{"compound": "Ba2InGaS5", "space_group": "Cmc21", "method": "r²SCAN+rVV10", "atomic volume [A^3/atom]": 25.3}
{"compound": "K2Ni2Mo3O12", "space_group": "P21/c", "method": "r²SCAN+U", "conduction-band effective mass along a [m0]": 2.6}
{"compound": "Ru1 Si1 Sm1", "space_group": "P4/nmm", "method": "r2SCAN", "wavelength at the reflectance minimum [nm]": 620, "reflectance at the local minimum of the reflection spectrum [%]": 40}
{"compound": "HfPdIn2", "space_group": "P4/mmm", "method": "r2SCAN", "shear modulus [GPa]": 50.5, "Young's modulus (Y) [GPa]": 133, "Poisson's ratio ν": 0.31, "D_calc [g/cm3]": 11, "modulus of hydrostatic compression [GPa]": 119, "universal anisotropy": 0.95}
{"compound": "Ca3Sc2(SeO3)6", "space_group": "R-3c", "method": "r2SCAN", "shear modulus [GPa]": 27.2, "Young's modulus (Y) [GPa]": 69.4, "Poisson's ratio ν": 0.28, "D_calc [g/cm3]": 3.75, "modulus of hydrostatic compression [GPa]": 48.7, "universal anisotropy": 0.97}
{"compound": "As4 Ca2 Ir3 Ni1", "space_group": "P4̄m2", "system": "193Ir Mössbauer resonance", "method": "r2SCAN", "⟨δ⟩ relative to Ir metal [mm/s]": 0.08}
{"compound": "Co3 Mn1 Sc1 Zr1", "space_group": "R3m", "method": "r2SCAN", "shear modulus [GPa]": 53.0, "Young's modulus (Y) [GPa]": 140, "Poisson's ratio ν": 0.32, "D_calc [g/cm3]": 7.15, "modulus of hydrostatic compression [GPa]": 131, "universal anisotropy": 1.2}
{"compound": "Au4 Mg3 Mn1", "space_group": "P4/mmm", "method": "r2SCAN", "spectral reflectance R(λ) at 450 nm [%]": 75, "spectral reflectance R(λ) at 550 nm [%]": 80, "spectral reflectance R(λ) at 633 nm [%]": 82, "spectral reflectance R(λ) at 650 nm [%]": 82}